First-principles data

NaTaTe₂ [P2₁/m], (100) face | r2SCAN+rVV10 | ionization energy: 4.34 eV
TlCu₃O₄ [P4/mmm], (001) face | r2SCAN+U+rVV10 | ionization energy: 4.88 eV